Within GGA-PBEsol, Cd5Cu (space group P-3m1) (on the lattice of Ag5Cu) is found to have a DOS near EF (about ±0.2 eV) of 0.261 states/eV per atom, a direction-averaged Drude plasma frequency of 8.117 eV, an in-plane Drude plasma frequency of 8.310 eV, a c-axis Drude plasma frequency of 7.718 eV, a direction-averaged ρλ of 9.507 10⁻¹⁶ Ω m² and a basal-plane ρλ of 8.700 10⁻¹⁶ Ω m².
lanthanum mononitride (space group P6_3/mmc, #194) (in the unit cell of YN) was studied in LDA, where its DOS near EF (about ±0.2 eV) equals 0.304 states/eV per atom and its average vF equals 4.091 10⁵ m/s.
Within revTPSS, TiPd (space group P4/nmm) (remark: doubtful: the average over energy may be far from the value at the Fermi level itself, and can even change the other way) is found to have a DOS near EF (about ±0.2 eV) of 1.052 states/eV per atom.
ordered Ta1.5Nb0.5Mo (space group P4/mmm, #123) was studied in r²SCAN+rVV10, where its DOS near EF (about ±0.2 eV) equals 0.925 states/eV per atom.
HgNi (space group Pm-3m) (-2.25% biaxial strain in the (001) plane) was studied in r²SCAN, where its DOS near EF (about ±0.2 eV) equals 0.587 states/eV per atom, its average vF equals 5.545 10⁵ m/s, its total energy per atom referenced to zero strain equals 1.377 meV atom⁻¹ and its mean biaxial stress (tension positive) equals -0.268 GPa.
Al2In2N2PAs (space group Pmm2, #25) was studied in HISS, where its DOS near EF (about ±0.2 eV) equals 0.045 states/eV per atom.
Hf3ScAg4 intermetallic (space group I4mm, #107) was studied in r²SCAN, where its DOS near EF (about ±0.2 eV) equals 0.613 states/eV per atom.
Y4PNS2 (space group P2/m, #10) was studied in HSE, where its DOS near EF (about ±0.2 eV) equals 0.252 states/eV per atom.